Hf3Zr3AlSb2 (space group P-62m, no. 189) by r2SCAN -> shear modulus 62.8 GPa, Young's modulus 160 GPa, Poisson ratio 0.27, density 9.14 g/cm³, hydrostatic bulk modulus 116 GPa, universal anisotropy index 0.24
BaHfSi3O9 (space group P-6c2, no. 188) by r2SCAN -> elastic constant (C11) 177 GPa, elastic constant (C12) 68.4 GPa, elastic constant (C13) 81.0 GPa, elastic constant (C33) 196 GPa, elastic constant (C44) 54.4 GPa
SrPt4B (space group P6/mmm, no. 191) by r2SCAN -> electrons per atom (filled shells, Pt 5d) 9.0, band centre from the Fermi level (filled shells, Pt 5d) -3.24 eV, electrons per atom (filled shells, B 2p) 2.5, band centre from the Fermi level (filled shells, B 2p) -5.17 eV
Sc3Hf4NbN8 (space group R-3m, no. 166) by r2SCAN -> quadrupole coupling size (Nb) 5.28 MHz, highest NQR line (Nb) 0.880 MHz
CaMgTe2 (space group R-3m) by r2SCAN with spin–orbit coupling -> valence spin splitting 0.00 meV, valence spin splitting coefficient α 0.00 eV Å, conduction spin splitting 0.00 meV, conduction spin splitting coefficient α 0.00 eV Å
RbBaMnO4 (space group Pnma, no. 62) by r2SCAN+U -> mean spins with what they induce (Mn) 2 μB
NaMgRuCl6 (space group P-31c, no. 163) by r2SCAN -> energy above hull 9 meV/atom, cohesive energy 3.39 eV/atom, density 2.88 g/cm³
Ba2MnSi2O7 (space group P-42_1m, no. 113) by r2SCAN+U -> mean spins with what they induce (Mn) 5 μB
Rb5CuO2Te (space group P4/mmm, no. 123) by r2SCAN with spin–orbit coupling -> valence spin splitting 0.00 meV, valence spin splitting coefficient α 0.00 eV Å, conduction spin splitting 0.00 meV, conduction spin splitting coefficient α 0.00 eV Å
Ca3Hg2In (space group P4/mmm, no. 123) by r2SCAN -> nearest neighbours (Ca–Hg) 3.22 Å, nearest neighbours (Ca–In) 3.34 Å
Ca2SnGeSe4 (space group P2/m, no. 10), tin-119 Mössbauer spectra by r2SCAN+rVV10 -> isomer shift against CaSnO3 or SnO2 (Sn) 4.03 mm/s, quadrupole splitting (Sn) -0.06 mm/s, field gradient Vzz (Sn) 0.67 ×10²¹ V/m², field gradient's asymmetry (Sn) 0.02
Ca3In2Sn (space group Cmmm) by r2SCAN -> reflectance (450 nm) 54 %, reflectance (550 nm) 60 %, reflectance (633 nm) 69 %, reflectance (650 nm) 70 %